First-principles data

ordered Cd0.5Zn0.5Te [P-4m2, No. 115], +3% axial strain in the [110] direction by HSE06+BSE => median energy of the optical transitions 3.933 eV
MgSiO3 post-perovskite [Cmcm, No. 63], -1% (001) biaxial strain by r2SCAN => median energy of the optical transitions 14.66 eV, energy relative to the unstrained cell 3.091 meV/atom, mean in-plane stress, positive in tension -5.679 GPa
InWN3 [Pmc2_1, No. 26], +1% (001) biaxial strain by AK13 => median energy of the optical transitions 4.191 eV
8H-SiC, shear strain of +3.6% between the [11-20] and [1-100] directions by PBEsol => median energy of the optical transitions 7.163 eV, energy relative to the unstrained cell 7.878 meV/atom, shear stress 6.732 GPa
NaBaAgHfS4 [P-42c, No. 112] by PBEsol => median energy of the optical transitions 5.230 eV
Rb2AgYF6 [Fm-3m] by PBEsol => median energy of the optical transitions 12.84 eV
HgZn5S5Se [P3m1], -2.4% uniaxial strain along [0001] by AM05 => median energy of the optical transitions 5.620 eV
CdHg2Zn3Se6 [Pmm2, No. 25] by PBEsol => median energy of the optical transitions 3.774 eV
ordered Mg0.2Cd0.4Zn0.4O [C222_1, No. 20] by HSE06 => median energy of the optical transitions 8.744 eV
AuCuBi2O2S2 [P-4m2] by G0W0+BSE => median energy of the optical transitions 4.055 eV
Ge4SO7 [R3] by PBEsol => median energy of the optical transitions 4.958 eV
MgGa2SnN4 [Pmm2, No. 25] by r2SCANh => median energy of the optical transitions 7.698 eV
GeHfO3 [Pm-3m] by r2SCAN (remark: doubtful: two programs disagree under PBEsol) => median energy of the optical transitions 4.882 eV
Li2AgF3 [P-3m1, No. 164] by LDA => median energy of the optical transitions 7.666 eV
TiGeO4 [I-4m2, No. 119] by r2SCAN => median energy of the optical transitions 7.389 eV, energy relative to the C2/m order with 25% unlike pairs 0.779 meV/atom
wadsleyite (Mg2SiO4) [Imma, No. 74] by r2SCAN => median energy of the optical transitions 13.53 eV